Simulation summary

CO on a Si(100)-(2×1) slab whose dimers each hold one NH2 and one H, with all NH2 on the same side of the row, 0.85 intact molecules per nm² by r2SCAN+rVV10 (remark: at best metastable, as a reacted form is lower in r2SCAN+rVV10) -> surface preparation energy (distortion to the adsorption geometry) 0.01 eV, ΔE_def of the adsorbate 0.00 eV, interaction energy (E_int) of the distorted fragments, adsorbate and surface -0.16 eV, nonlocal vdW term of the adsorption energy -0.07 eV, adsorption-induced change in zero-point energy 0.02 eV, harmonic wavenumber of the highest-frequency adsorbate mode 2188 1/cm
gas-phase reaction HN(CH3)2 + Si(OH)(OSiH3)3 → H2O + Si(OSiH3)3(N(CH3)2), second reactant: a molecular model of a lone silanol; surface modeled: silica by transition-state theory with Eckart tunneling on r2SCAN-D4//ωB97X-D3(BJ) (remark: not checked against measurements) -> log10 of the bimolecular rate constant in cm³/(molecule·s) at 100 °C (high-pressure limit) -30.7, log10 of the bimolecular rate constant in cm³/(molecule·s) at 200 °C (high-pressure limit) -27.8, log10 of the bimolecular rate constant in cm³/(molecule·s) at 300 °C (high-pressure limit) -25.9, log10 of the bimolecular rate constant in cm³/(molecule·s) at 400 °C (high-pressure limit) -24.5
polar orthorhombic (Pca21) Hf0.75Zr0.25O2, stress-free, one quasi-random Hf24Zr8O64 cell by LDA -> mean static dielectric constant at fixed strain 21.9, static relative permittivity εr along the long axis a at constant strain 19.5, constant-strain static dielectric constant, b-axis component 24.3, εcc(0) at fixed strain, c being the polar axis 21.9
neutral C atom interacting with a neutral Zn atom in vacuum, lowest potential curve found, separated-atom asymptote set to zero by scalar-relativistic ωB97M-V (remark: not checked against measurements) -> energy relative to the separated atoms at R = 0.4 Å 735.4 eV, energy relative to the separated atoms at R = 0.45 Å 529.0 eV, energy relative to the separated atoms at R = 0.5 Å 377.8 eV, energy relative to the separated atoms at R = 0.6 Å 200.9 eV, energy relative to the separated atoms at R = 0.7 Å 114.5 eV, energy relative to the separated atoms at R = 0.8 Å 69.23 eV
polar Pca2₁ phase of HfO2 with 6.25 cat.% Al and compensating vacancies on 1.56% of O sites, the Al filling adjacent cation planes perpendicular to b in turn, free of stress, Hf30Al2O63 per cell, easiest unconstrained route found for 180° polarization switching in 32 formula units by PBEsol (remark: not checked against measurements) -> switching barrier Eb 22.7 meV per formula unit
gas-phase dissociation LaCl2(OMe)⁻ → LaCl(OMe) + Cl⁻ by ωB97M-V//ωB97X-D3(BJ) (remark: not checked against measurements) -> E_diss at 0 K 2.74 eV
wurtzite aluminium nitride, boron–magnesium complex (B_{Al}–Mg_{Al}), most favourable atomic arrangement for each defect charge by HSE06 (remark: not checked against measurements) -> defect relaxation volume in charge state -1 at EF = E_VBM -5.3 Å³, defect relaxation volume in charge state -1 at EF = E_CBM -12.3 Å³, biaxial strain coefficient of the formation energy ((001) plane, tensile strain positive) in charge state -1, Fermi energy at the valence-band maximum -19 meV/%, strain sensitivity of the defect formation energy under [100] uniaxial tensile stress, signed minimum over orientations (q = -1, Fermi level at VBM) -21 meV/%, upper limit over orientations of the formation energy vs. tensile strain slope, uniaxial stress along [100], charge -1, Fermi energy at the valence band edge 4 meV/%
amorphous-phase InGaZnO4, O atom (neighbours Ga at 1.85 Å (which has 4 O), Zn at 1.97 Å (4 O), Ga at 2.09 Å (5 O), Zn at 2.11 Å (6 O); 2.4 Å from the defect) at interstitial H (charge 0; as H on metal; nearest metals Zn at 1.7 Å, Ga at 2.2 Å, Zn at 2.8 Å, Ga at 2.8 Å and Ga at 3.0 Å) by HSE06 on r2SCAN geometries (remark: a learned potential made the glass; this form is never the stable one in HSE06) -> s-projected atomic spin population (PAW sphere) 0.003 electrons, p component of the local spin magnetization in the PAW sphere 0.054 electrons
Mo(110)-(2×1)-O (θ = 1/2, 3-fold hollow sites), F atom (bonded to B; one of 2 alike) of intact adsorbed BF3, θ = 0.89 nm⁻² by PBEsol ΔSCF on r2SCAN+rVV10 geometries (remark: its lab check passed, but had no case like this) -> Fermi-referenced F 1s XPS binding energy calibrated to a single measured peak 685.73 eV
β-trisilicon tetranitride, germanium–vacancy complex (Ge_{Si}–Va_{N}), at the N site with 3 Si neighbors (average distance 1.74 Å), spin moment 0 μB in the +1 charge state and 1 μB in the 0 charge state, with the 0 charge state in a metastable structure by HSE06 -> (+/0) donor level above the valence band 3.45 eV, (+/0) donor level below the conduction band 2.31 eV
polar orthorhombic (Pca21) ZrO2 with Zn on 3.12% of the cation sites and Mo on 3.12% of the cation sites, stress-free, one quasi-random Zr30ZnMoO64 cell by r2SCAN+rVV10 (remark: not checked against measurements) -> VRH bulk modulus 191 GPa, GH 101 GPa
Al adatom on free-standing 1L 1H-WS2 with one V_W point defect, at its final position after adsorption by r2SCAN+rVV10 (remark: the spin state depends on the k-mesh) -> Hirshfeld spin moment of Al 0.09 μB, total magnetic moment 3 μB
clean Co(0001), surface Co atom (bonded to 9 Co, and to Hf of the adsorbate; 0.2 Å below the adsorbate-free surface's top heavy atom) beside intact adsorbed HfCl4, θ = 1.19 nm⁻² by r2SCAN+rVV10 -> d_min(Co–Co) 2.28 Å, longest Co-Co bond distance 2.51 Å, Co–Hf bond length to the adsorbate 2.31 Å
moly disilicide (I4/mmm), tin at the molybdenum position by r2SCAN -> ΔV_rel, 225-site supercell 12.1 Å³, separation between the defect atom and its nearest Si neighbour 2.74 Å, Bader charge of the Sn defect atom 0.39 e
gas-phase reaction SiMe3(NEt2) + NH3 → SiMe3(NH2) + HNEt2 by transition-state theory on PBE0-D3(BJ) (remark: not checked against measurements; the barrier from the reactants' complex may be much higher) -> log10(k′/s⁻¹), with k′ the pseudo-first-order rate constant at 100 Pa co-reactant and 200 °C -13.1, log10(k′/s⁻¹), with k′ the pseudo-first-order rate constant at 100 Pa co-reactant and 300 °C -10.5, log10(k′/s⁻¹), with k′ the pseudo-first-order rate constant at 100 Pa co-reactant and 400 °C -8.6
HF adsorbed on amorphous SiO2 with 4.1 F per nm², 0.69 intact molecules per nm² by rev-vdW-DF2//r2SCAN+rVV10 (remark: not checked against measurements; one small patch, and a learned potential made the glass; the surface is metastable, as it has a lower form) -> energy of adsorption, negative when adsorption is favorable -0.33 eV
hydroxylated monoclinic HfO2(-111), with 2.3 terminal OH and 2.3 bridging OH per nm², O atom (bonded to O and 2 Hf of the surface) of adsorbed atomic O, coverage 0.76 per nm² by r2SCAN on r2SCAN+rVV10 geometries (remark: less sure, as electrons probably drifted into a level that the hole pulls down) -> Bader charge of O with the core hole (hole charge included) -0.35 e, adsorbate Bader electron gain in the core-hole state (overstates charge transfer) 0.74
TiN (100), bare, MoF6 adsorbed on a full inhibitor layer of aniline (bound by aniline → C6H6N* + ½ H2; 4.5 per nm²), less one molecule per cell,, 1.78 nm² supercell by transition-state theory on optB88-vdW//r2SCAN+rVV10 (remark: not checked against measurements; it binds more strongly between the inhibitors; the adsorbed precursor is ionized, so this holds only at about one per cell; with estimated vibrations) -> Arrhenius E_des for intact molecular desorption at 400 °C 1.21 eV, log10 of the first-order rate constant for molecular desorption in s⁻¹ at 250 °C 3.6, log10 of the first-order rate constant for molecular desorption in s⁻¹ at 400 °C 6.2, log10 of the first-order rate constant for molecular desorption in s⁻¹ at 550 °C 7.9
α-Ga2O3 (R-3c), averaged over directions by HSE06 (partly with r2SCAN force constants) + Boltzmann transport (3- and 4-phonon scattering) (remark: not checked against measurements) -> lattice thermal conductivity κ_pure at 300 K (no phonon-isotope scattering) 14.8 W/mK
CCHCHCHO on the (10-11) surface of ruthenium by optB88-vdW//rev-vdW-DF2 (remark: the same calculation in rev-vdW-DF2 missed its lab check) -> formation energy E_f with respect to gaseous CH4, H2O and H2 2.99 eV
germanium-doped wurtzite Al0.67Sc0.33N (6.25% of the cation sites) with 2.08% compensating cation vacancies, zero stress, one Al28Sc16Ge3N48 SQS supercell, coherent switching path through the planar layered-hexagonal structure by r2SCAN+rVV10 -> transition-state cell volume normalized per cation site 22.07 Å³, axial ratio c/a at the transition state 1.275, calculated band gap Eg (at the transition state) 2.38 eV
an isolated pair of neutral Lu and Ir atoms, lowest electronic state found, head-on collision, by centre-of-mass energy by scalar-relativistic ωB97M-V (remark: not checked against measurements; lacks spin-orbit coupling, which matters here) -> distance of closest approach r0 at E = 1 eV 1.754 Å, distance of closest approach r0 at E = 3 eV 1.700 Å, distance of closest approach r0 at E = 10 eV 1.582 Å, distance of closest approach r0 at E = 30 eV 1.415 Å, distance of closest approach r0 at E = 100 eV 1.191 Å
amorphous ternary oxide containing indium and gallium in a mole ratio of 2 to 1, O atom (bonded to 1 In and 2 Ga; to 2 In and 2 Ga without the defect; 2.77 Å from the defect) at an O vacancy holding one H (charge +1; as H on metal; the missing O was bonded to 2 In and 1 Ga; nearest metals In at 2.0 Å, In at 2.1 Å, Ga at 2.8 Å, In at 3.1 Å and Ga at 3.2 Å) by r2SCAN (remark: not checked against measurements; a learned potential made the glass; includes a lasting rearrangement of the glass; without the cell's charged background, about 0.2 eV higher per unit of positive charge; with the core hole its sign may differ) -> O 1s XPS binding energy shift (initial-state approximation) referenced to the mean of all O sites in the defect-free film 0.41 eV, initial-state O 1s core-level binding energy shift relative to the same atom in the defect-free structure 0.00 eV
aqueous half-reaction [Cu(S2O3)(H2O)3] + e⁻ ⇌ [Cu(S2O3)(H2O)3]⁻, ligand, in any protonation state: thiosulfate by PBE0-D3(BJ)/SMD//B3LYP-D4 with 12 explicit outer waters (remark: the method's mean absolute error on like measurements is 0.19 V) -> standard half-cell reduction potential versus SHE 0.38 V
rutile titanium(IV) oxide, iron at the titanium position, charge -2, spin 2, about D2h symmetry, nucleus: O with 2 Ti at 1.88 Å and 1 Fe at 2.04 Å, 2.04 Å from the atom with the most spin, mean of 2 alike by PBEsol on HSE06 geometries -> isotropic hyperfine interaction with the oxygen-17 nucleus -10.6 MHz, uniaxial hyperfine constant b of the oxygen-17 nucleus (A∥ = a + 2b) -0.93 MHz, CQ(¹⁷O) -1.90 MHz, Voronoi spin population of the atom 0.058 electrons
amorphous In-Ga-Zn oxide (In:Ga:Zn = 1:3:2), O atom (bonded to 4 Zn; 3.75 Å from the defect) at interstitial H (charge -1; as a hydroxyl; nearest metals Ga at 2.4 Å, Zn at 2.5 Å, Zn at 2.5 Å, Zn at 2.7 Å and Ga at 2.7 Å) by HSE06 on r2SCAN geometries (remark: such values missed their lab check; a learned potential made the glass; metals trap two of the electrons, and in HSE06 such forms are almost never as stable as charge +1; includes a lasting rearrangement of the glass) -> NQCC C_Q for ¹⁷O 2.42 MHz
Rh self-diffusion along the coincidence interface of Rh(111) with O-terminated α-quartz SiO2(0001), 13:4 coincidence cell, rotation angle 13.9°, SiO2 strained by -1.5% and -1.5% by PBEsol (remark: the same calculation in r2SCAN missed its lab check; an idealized interface; metastable, as the host can rebuild around the defect) -> activation energy in the easiest direction minus the bulk value -1.64 eV
SnO2 (P42/mnm) with P on 4.17% of the Sn sites (1.1×10²¹ cm⁻³), periodic array of neutral dopants, at the undoped r2SCAN lattice, no spin-orbit coupling by LAK on r2SCAN geometries (remark: not checked against measurements) -> calculated energy gap of the pure host crystal 2.197 eV
lanthanum nickel dicarbide (Amm2), r2SCAN-relaxed structure, a < b < c by HSE06 -> ρ₀λ product along a (constant mean free path approximation) 11.3 ×10⁻¹⁶ Ω m², resistivity–mean free path product for transport along b, constant-λ approximation 20.5 ×10⁻¹⁶ Ω m², c-axis ρ₀λ figure of merit in the constant-mean-free-path approximation 37.3 ×10⁻¹⁶ Ω m², resistivity-mean free path product ρλ in the constant-λ approximation (from the orientationally averaged conductivity) 18.3 ×10⁻¹⁶ Ω m²
CuCl2(001), reaction Cu* + Cl* + CH3OH(g) → Cu(OCH3)* + HCl(g) at a top Cu atom (originally bonded to 4 Cl), 1.67 nm² surface cell by RPBE//r2SCAN+rVV10 (remark: not checked against measurements; a lower magnetic state may exist; its electronic state is in doubt) -> ΔE_rxn for the ligand-uptake step 0.44 eV
copper (Fm-3m), fully relaxed (111)[-1-12] shear deformation by r2SCAN (remark: not checked against measurements; in r2SCAN an instability sets in before the peak) -> critical engineering shear strain at the stress peak 28 %
elementary step NH3* + Br* → NH2* + HBr* on TiSi(210) with Si termination (b < c < a setting) by r2SCAN+rVV10//rev-vdW-DF2 (remark: not checked against measurements) -> reaction energy relative to isolated adsorbed species, without coadsorbate interactions 1.58 eV